DFT results

| Compound | Case | Functional | Remark | Result |
|---|---|---|---|---|
| gaseous BrF3 | name: bromine trifluoride | B2GP-PLYP-D3(BJ)//ωB97X-D3(BJ) | not checked against measurements | vertical ionization energy 12.17 eV; adiabatic ionization energy 12.07 eV; vertical electron affinity 1.50 eV; adiabatic electron affinity 3.29 eV; anion vertical detachment energy 5.18 eV |
| gaseous GaMe2(NMe2) | name: (dimethylamido)dimethylgallium | ωB97M-V//ωB97X-D3(BJ) | - | vertical ionization energy 7.89 eV |
| gaseous GeH2Me | name: dihydrido(methyl)germanium | r2SCAN-D4//ωB97X-D3(BJ) | not checked against measurements | vertical ionization energy 8.28 eV; adiabatic ionization energy 7.43 eV; vertical electron affinity 0.67 eV; adiabatic electron affinity 1.34 eV; anion vertical detachment energy 1.84 eV |
| gaseous RuS2 | name: ruthenium disulfide | ωB97M-V//ωB97X-D3(BJ) | not checked against measurements; the double hybrid and the other functionals disagree; a ground state's spin is unsure | vertical ionization energy 8.73 eV |